Simulation summary

clean Si(001)-(2×1) with its surface layer replaced by As, reaction As4(g) → As4* (adsorption of a growth species), 2.36 nm² surface cell by ωB97M-V//r²SCAN+rVV10 (remark: not checked against measurements) => energy change on adsorption ΔE -0.64 eV